FeAg9Zn2 (P4/mmm), using the FePd9Zn2 cell parameters
functional: PBEsol
density of states within about 0.4 eV of the Fermi level: 0.545 states/eV per atom
spin polarisation near the Fermi level: -44.80 %
largest spin moment on one atom: 2.815 μB

FeCo4Ni8 (C2/m), under an applied pressure of 8 GPa
functional: r2SCAN
remark: doubtful: the average over energy may be far from the value at the Fermi level itself, and can even change the other way
density of states within about 0.4 eV of the Fermi level: 0.861 states/eV per atom

TiCoIrPt (P4222)
functional: N12
density of states within about 0.4 eV of the Fermi level: 1.100 states/eV per atom
spin polarisation near the Fermi level: -40.98 %
largest spin moment on one atom: 1.359 μB

KUCuS3 (Cmcm), +1% uniaxial strain along [001]
functional: PBEsol+SOC
density of states within about 0.4 eV of the Fermi level: 0.847 states/eV per atom
largest spin moment on one atom: 1.635 μB
largest orbital moment on one atom, in size: 2.266 μB

Ti5Mo3C2N2 (C2), +2.25% [100]/[010] shear strain
functional: optPBE-vdW
density of states within about 0.4 eV of the Fermi level: 0.670 states/eV per atom
energy relative to the unstrained cell: 1.651 meV/atom
shear stress: 1.915 GPa

MnRh2WO8 (Cmmm), -1.2% equibiaxial strain in (100)
functional: PBEsol
density of states within about 0.4 eV of the Fermi level: 0.429 states/eV per atom
spin polarisation near the Fermi level: 13.20 %
largest spin moment on one atom: 2.232 μB
energy relative to the unstrained cell: 6.085 meV/atom
mean in-plane stress, positive in tension: -7.434 GPa

C12H12Br4CuN2 (P-1), +0.8% equibiaxial strain in (100)
functional: r2SCAN+rVV10
remark: doubtful: a missing or small moment may come from starting with too little spin, or none
density of states within about 0.4 eV of the Fermi level: 0.085 states/eV per atom

Sc2HfNiCu2Al3 (Amm2)
functional: vdW-DF3-opt2
density of states within about 0.4 eV of the Fermi level: 0.539 states/eV per atom

CoPdZrSi2 (C2)
functional: PBEsol
density of states within about 0.4 eV of the Fermi level: 0.614 states/eV per atom
energy relative to the I-4m2 order: -25.69 meV/atom

In2GaSb3 (C2/m)
functional: r2SCAN
remark: doubtful: it relaxed to a cell whose proportions differ from the given one's by over 8%
density of states within about 0.4 eV of the Fermi level: 0.344 states/eV per atom

W2MoSiC4 (P3m1), -1% biaxial strain in the (0001) plane
functional: PBEsol
density of states within about 0.4 eV of the Fermi level: 0.494 states/eV per atom
energy relative to the unstrained cell: 2.693 meV/atom
mean in-plane stress, positive in tension: -3.724 GPa

TiNbC (P-3m1), 25% unlike-species pairs, P-3m1 ordering
functional: SOGGA11
density of states within about 0.4 eV of the Fermi level: 0.815 states/eV per atom
energy relative to the P-3m1 order with 12% unlike pairs: 26.01 meV/atom

Mn2Au5 (C2/m), opposite spins on successive (010) layers
functional: r2SCAN
density of states within about 0.4 eV of the Fermi level: 0.342 states/eV per atom
largest spin moment on one atom: 4.270 μB
energy relative to the ferromagnetic start: 74.66 meV per Mn atom

MgZrPd2 (P4/mmm)
functional: HSE06
density of states within about 0.4 eV of the Fermi level: 0.544 states/eV per atom

MgCu2O3 (Pmmn)
functional: PBEsol
density of states within about 0.4 eV of the Fermi level: 0.359 states/eV per atom

USbBi (P4/nmm), +3.6% equibiaxial strain in (001)
functional: HSE06
density of states within about 0.4 eV of the Fermi level: 0.400 states/eV per atom
largest spin moment on one atom: 2.123 μB